Simulation summary

r2SCAN+rVV10 run on clean Ru(0001), reaction Hf(NEtMe)4 → C12H31HfN4* + H* (by C-H scission; Hf(NEtMe)4 = tetrakis(ethylmethylamido)hafnium) at a full inhibitor layer of acetylacetone (enol) (bound by Hacac → C5H7O2* + ½ H2; 2.5 per nm²), less one molecule per cell,, 1.57 nm² cell finished: Bader charge of the reacting Ru atom at the transition state = 0.00 e, Bader charge of the reacting C atom at the transition state = 0.52 e, Bader charge of the reacting H atom at the transition state = -0.21 e